## zirconium (P63/mmc, #194), Au diffusion via vacancies, occupying the Zr lattice site, associated with a missing Zr atom
r²SCAN results
magnetic moment of Au (at the transition state): 0 μB
relaxation volume (at the transition state): -15.2 Å³
shortest Au-Zr distance (at the transition state): 2.75 Å